With RPBE on rescaled r2SCAN geometries, we obtain for B trapped at a vacancy of Si in NbSi2 (P6222) (B next to 7 Si and 5 Nb) (remark: not checked against measurements) a binding energy of interstitial B to the vacancy (positive if they attract, without zero-point energy) of 1.70 eV and a binding energy of interstitial B to the vacancy (positive if they attract, with zero-point energy from r2SCAN) of 1.76 eV.